{"compound": "ZnAu3GaSe4", "space_group": "P2", "method": "r2SCAN+rVV10", "theoretical Eg [eV]": 0.5}
{"compound": "Bi4O5S", "space_group": "P1", "method": "r2SCAN+rVV10", "formation energy from the elements [eV per atom]": -1.2}
{"compound": "CsEuMgF₆", "space_group": "Imma, #74", "method": "r2SCAN+rVV10", "V/N [A^3/atom]": 16}
{"compound": "Mn2BN", "space_group": "P63/mmc", "system": "double counting: fixed, bands: pbesol, kelvin: 600", "method": "PBEsol+DMFT at 600 K with a fixed double counting, paramagnetic", "paramagnetic DMFT band gap [eV]": 0.0, "long-time local moment from DMFT [μB]": 2.22, "largest unscreened (instantaneous) local moment along one axis within DMFT [μB]": 2.79}